Ca2La4Sn2CN in I4/mmm / SevenNet-l3i5 (machine-learned potential) / formation energy -0.76 eV/atom
Ta2TiW in P4/mmm / r2SCAN (remark: without LO-TO splitting) / highest zone-center phonon frequency 236 cm-1
Br2ClSi in C2/m, external pressure of 1 GPa / BEEF-vdW / volume 32.7 Å³/atom
HgPb2Te4Zn in C2/m / PBEsol / elastic Debye temperature 141.7 K
ordered BiSe0.5S0.5 in R3m / LDA / volume 25.2 Å³/atom
Mg3Pd3Zn2 in Immm / PBEsol / volume 15.2 Å³/atom
ordered PtSi0.25Ge0.75 in Pmm2 / PBEsol (remark: without LO-TO splitting) / highest zone-center phonon frequency 350 cm-1
C4CuGaN4 in P-43m / PBEsol / static dielectric constant 3.4
AsClSe in P3m1 / rev-vdW-DF2 (remark: doubtful) / lattice thermal conductivity along the c axis at 300 K 1.252 W/(m K)
GaS6ScZn3 in R3m / MACE-MPA-0 (machine-learned potential) / lowest optical phonon at the zone centre (negative if imaginary) 37.41 cm⁻¹
RbSc2Cl7 in Cmmm, -3% biaxial strain in the (001) plane / DD-PBE0 / calculated smallest direct gap 4.919 eV
CaGaNSi in P4/nmm / HSE06 / formation energy -0.49 eV/atom
CGa2Ti6 in P-62m / PBEsol / volume 14.4 Å³/atom
BiNaSSe in R3m / PBEsol / mean electron effective mass 0.19 m_e
LiNiScSi in F-43m, +2.4% biaxial strain in (001), no Poisson relaxation / r2SCAN / energy relative to the unstrained cell 12.31 meV/atom / mean in-plane stress, positive in tension 5.922 GPa
ordered Mg0.8Zn0.2O in I4/m / PET-MAD-S 1.6 (machine-learned potential) / lowest optical phonon at the zone centre (negative if imaginary) 196.1 cm⁻¹ / mean lattice thermal conductivity at 300 K 16.70 W/(m K) / lattice thermal conductivity across the c axis at 300 K 15.66 W/(m K) / lattice thermal conductivity along the c axis at 300 K 18.77 W/(m K) / mean lattice thermal conductivity at 300 K with a single isotope of each element 17.26 W/(m K)
CSi6Sn3 in Imm2 / r2SCAN / longest distance from Sn to its first shell of neighbours 2.566 Å
Ag2C4KN4Na in P2/m / PBEsol / shortest distance from Ag to its first shell of neighbours 2.005 Å / longest distance from Ag to its first shell of neighbours 2.011 Å
SrMg2As2 in P-3m1 / PBEsol / mean lattice thermal conductivity at 300 K 7.525 W/(m K) / lattice thermal conductivity across the c axis at 300 K 7.644 W/(m K) / lattice thermal conductivity along the c axis at 300 K 7.287 W/(m K) / mean lattice thermal conductivity at 300 K with a single isotope of each element 7.611 W/(m K)
MgZn2S3 in I-4m2, +0.75% shear strain between [001] and [110] / GW (G0W0@r2SCAN) / calculated band gap 3.98 eV
GaLa3Zn2 in Cmmm / PET-OMat-S (machine-learned potential) (remark: without LO-TO splitting) / highest zone-center phonon frequency 131 cm-1
MoPt2Au2 in P-3m1, +1% uniaxial strain along [1-100] / MACE-MPA-0 (machine-learned potential) / energy relative to the unstrained cell 0.761 meV/atom / uniaxial stress, positive in tension 1.472 GPa
ordered Zr0.5Ti0.5Fe in P4/mmm / PET-OMat-S (machine-learned potential) / volume 14.4 Å³/atom
Na2ZnGeSeS3 in Cm / LDA (remark: doubtful: it includes the strain energy of another functional's geometry) / formation energy -0.81 eV/atom
AlAs3Ga3Sb in Amm2 / PBEsol / shear modulus (Hill average) 36.47 GPa / Young's modulus (Hill average) 91.76 GPa / highest zone-centre vibration of the computed cell 361.7 cm⁻¹ / energy of mixing from Ga3AlSb4 and Ga3AlAs4 in the Amm2 structure 37.93 meV/atom / Poisson's ratio (Hill average) 0.258 / Vickers hardness (empirical estimate) 5.507 GPa
CaK2P4Rb2Sr3 in Fmm2 / MACE-MPA-0+D3(BJ) (machine-learned potential) / bulk modulus 25 GPa
ordered CaSe0.25Te0.75 in Cmmm, -1.5% axial strain in the [010] direction / PBEsol (remark: without LO-TO splitting) / highest zone-center phonon frequency 244 cm-1
Cs2F6FrI3 in C2/m / r2SCAN+D4 (remark: doubtful: it includes the strain energy of another functional's geometry) / formation energy -2.08 eV/atom
As2BaNiTi in I-4m2 / optB86b-vdW / volume 21.4 Å³/atom
AsSiTe2Zr2 in P-4m2, (001) in-plane biaxial strain of +1.5% / HSE06+D3(BJ) (remark: doubtful: it relaxed to a cell whose proportions differ from the given one's by over 8%) / volume 20.9 Å³/atom
RbAgSnCl6 in P312 / PET-OMat-S (machine-learned potential) / volume 33.4 Å³/atom
ordered Sn0.4Si0.4Ge0.2 in R3m, -0.8% axial strain in the [0001] direction / r2SCAN / density of states within about 0.2 eV of the Fermi level 0.027 states/eV per atom / energy relative to the unstrained cell 0.681 meV/atom / uniaxial stress, positive in tension -1.044 GPa